DFT results

Compound; Symmetry; System; Theory; Remark; Result
tetragonal CrPt₆Tl; P4/mmm; -; SevenNet-l3i5 (machine-learned potential); -; average volume per atom 16.1 Å^3/atom
trigonal AgPtB; P-3m1; uniaxially strained by -2% along [11-20]; GGA-PBEsol; -; average volume per atom 13.0 Å^3/atom
tetragonal Zr₈W; I4/mmm; -; r²SCAN; -; average volume per atom 22.2 Å^3/atom
monoclinic BiSbSeTe₂; C2; at p = 2 GPa; GGA-PBEsol; doubtful: the k-mesh, or the interpolation on it, may be too coarse; average volume per atom 28.1 Å^3/atom
monoclinic Ti₂TaS₆; C2/m; -; r2SCAN+rVV10; -; average volume per atom 19.4 Å^3/atom
tetragonal Ta₅Cr₄Mo; P4/mmm; -; r2SCAN+rVV10; -; electronic density of states near the Fermi level (within about 0.2 eV) 0.933 states/eV per atom
tetragonal Ca₂NiAu₃Ga₄; P-4m2; biaxially strained by +3.6% in the (100) plane, cell otherwise fixed; HSE; doubtful; E_strained − E_unstrained 26.17 meV/atom
tetragonal Au₂AgSb; P4/mmm; -; MVS; -; electronic density of states near the Fermi level (within about 0.2 eV) 0.356 states/eV per atom
triclinic C₁₆H₄F₆P₂Se₂; P-1; at p = 1.5 GPa; HSE12; -; conduction-band effective mass 3.04 m_0
triclinic Li₂ZnBr₂I₂; P1; uniaxially strained by -1% along [010]; HSE; -; conduction-band effective mass 0.39 m_0
orthorhombic PbHg₃STe₃; Pmm2; -; GGA-PBEsol; -; "density 7.351 g/cm3; mean distance to the closest neighbouring atom 2.725 Å; lattice parameter along the a axis 4.675 Å; b 9.006 Å; cell length c 6.566 Å; mean Pb-site bond distance (CN = 4) 2.955 Å"
triclinic Cs₂SnPbSe₆; P1; -; HSE; doubtful: it relaxed to a cell whose proportions differ from the given one's by over 8%; computed energy gap 1.43 eV
MgLa2Te4; R-3m; -; PET-MAD-S 1.6+D3(BJ) (machine-learned potential); -; "isotropic shear modulus μ (Hill approximation) 20.00 GPa; Young's modulus (Voigt–Reuss–Hill average) 50.87 GPa; single-crystal elastic constant C11 63.01 GPa; single-crystal elastic constant C12 22.22 GPa; single-crystal elastic constant C13 23.30 GPa; single-crystal elastic constant C33 70.79 GPa"
cubic Cs₂NaAsF₆; Fm-3m; -; HSE; -; computed direct gap Eg,dir 6.039 eV
rhombohedral SrB₂PtO₆; R-3; -; GGA-PBEsol; -; "photon energy at which the absorption coefficient reaches 10 μm⁻¹ 2.660 eV; 589 nm reflectivity 18.10 %; optical constant n at 589 nm 2.481; extinction coefficient κ (λ = 589 nm) 0.000; optical constant n at 193 nm 1.748"
tetragonal CrAl₃; I4/mmm; -; r2SCAN-L; not the ground state; magnetic moment per atom 0.59 μB/atom
Cr4SbP7; P1; at 20 GPa; vdW-DF; -; electronic density of states near the Fermi level (within about 0.4 eV) 0.355 states/eV per atom
orthorhombic NbMoSi; Pnma; at p = 15 GPa; GGA-PBEsol; -; electronic density of states near the Fermi level (within about 0.4 eV) 0.633 states/eV per atom
rhombohedral Sn₇Ge₂Si₅; R3m; -; PET-OMAD-S (machine-learned potential); -; lowest Γ-point phonon frequency excluding acoustic modes (imaginary reported as negative) 24.24 1/cm
hexagonal ordered Cs₂.₅K₀.₅P; P-6m2; -; GGA-PBEsol; -; electronic density of states near the Fermi level (within about 0.2 eV) 0.198 states/eV per atom
cubic WC; -; -; BLYP; -; electronic density of states near the Fermi level (within about 0.2 eV) 0.584 states/eV per atom
orthorhombic CTe₂; Pbcn; at p = 0.5 GPa; rVV10; -; conduction-band effective mass 0.53 m_0
orthorhombic MgCoSn₂; Cmcm; -; LDA; -; heat of formation -0.13 eV per atom
rhombohedral La₂GeCl₂; R-3m; biaxially strained by +1.6% in the (0001) plane; HSE06+D3; -; "lattice parameter along the a axis 4.426 Å; cell length c 28.12 Å; density 4.400 g/cm3; mean distance to the closest neighbouring atom 2.989 Å; shortest La–X distance (X in the first shell) 2.970 Å; first-shell La bond distance (max.) 3.067 Å"